Computed values

Ga4PAs3 (R3m) was studied in DFT-LDA (remark: doubtful: it includes the strain energy of another functional's geometry), where its E_f equals -0.3 eV per atom. YTi2N3 (P-3m1) was studied in MACE-MPA-0 (machine-learned potential), where its E_f equals -1.7 eV per atom. SmSb2O4Br (P4/mmm) was studied in r²SCAN, where its E_f equals -2.0 eV per atom. Within BEEF-vdW, IrRhPt4Al6 (I4/mmm) is found to have an E_f of -0.9 eV per atom. Within GGA-PBEsol, Ta4GaInC2 (P-6m2) is found to have an E_f of -0.5 eV per atom. Ca2AuGa (Fm-3m) was studied in GGA-PBEsol, where its E_f equals -0.6 eV per atom. Ag4ICl3 (Pm-3m) was studied in RPA@r²SCAN, where its E_f equals -0.5 eV per atom. Within GGA-PBEsol, Ti4Mn (I4/m) is found to have an E_f of -0.1 eV per atom. Within r²SCAN, CaLuS2 (R-3m) is found to have an E_f of -2.3 eV per atom. Within GGA-PBEsol, NaCd2AlS4 (I-42m) is found to have an E_f of -0.9 eV per atom. Within r²SCAN+rVV10, palmierite-type Ba3Nb2O8 is found to have an E_f of -3.2 eV per atom. WMo2C3 (Amm2) was studied in r²SCAN+rVV10 (remark: doubtful: it includes the strain energy of another functional's geometry), where its E_f equals -0.2 eV per atom. Within r²SCAN, VCr3Se3S3 (P1) (remark: not the ground state) is found to have an E_f of -1.0 eV per atom. Mg4Cu2In (R-3m) was studied in HSE (remark: doubtful: it includes the strain energy of another functional's geometry), where its E_f equals 0.0 eV per atom. Within vdW-DF, MgIr2In (Fm-3m) is found to have an E_f of -0.3 eV per atom. Within PET-OMat-S (machine-learned potential), Ti3ZrC2As2 (P3m1) is found to have an E_f of -0.9 eV per atom.